Simulation summary

crystal & space group & system & theory & remark & result \\
\hline
AuCuSeS$_3$ & P2$_1$/m & Ga substituting for Se (Ga$_{\mathrm{Se}}$), dopant: Ga, 12.5% & HSE06 & doubtful & cell spin magnetic moment 1 Bohr magnetons \\
Hf2Fe2Zn & P4/mbm & neutral Hf vacancy, 30-atom cell & r2SCAN & doubtful & cell spin magnetic moment 22.37 Bohr magnetons \\
GeHfO3 & R3m & V substituting for Hf, 1 in 9 & r2SCAN & - & cell spin magnetic moment 1 Bohr magnetons; maximum site-projected spin moment 0.971 Bohr magnetons \\
Mg$_2$SnSiN$_4$ & P2$_1$ & neutral vacant Mg site (Va$_{\mathrm{Mg}}$) (site 2 of 2), 32-atom supercell & AM05 & - & cell spin magnetic moment 2 Bohr magnetons; maximum site-projected spin moment 0.407 Bohr magnetons \\
Mn2CoGe & P4/mmm & neutral Co vacancy, 32-atom cell & HSE06 & - & cell spin magnetic moment 69.32 Bohr magnetons; maximum site-projected spin moment 3.725 Bohr magnetons \\
Hf2Zr2TiS10 & Cm & neutral S vacancy (site 10 of 10), 30-atom cell & r2SCAN+D3(BJ) & - & cell spin magnetic moment 2 Bohr magnetons; maximum site-projected spin moment 0.600 Bohr magnetons \\
La$_3$LuO$_6$ & R$\bar{3}$ & neutral Lu self-interstitial (Lu$_{\mathrm{i}}$), 40-atom supercell & r2SCAN & - & cell spin magnetic moment 1 Bohr magnetons; maximum site-projected spin moment 0.029 Bohr magnetons \\
ScAlO3 perovskite & Pnma & Fe substituting for Al, 1 in 8 & PBEsol & - & cell spin magnetic moment 5 Bohr magnetons; maximum site-projected spin moment 3.854 Bohr magnetons \\